Simulation summary

Ti3Rh2Cu2Al (Pmm2) | PET-OMAD-S (machine-learned potential) | volume 14 A^3/atom
PbCd2HgSe4 (I-42m) | r2SCAN | volume 32 A^3/atom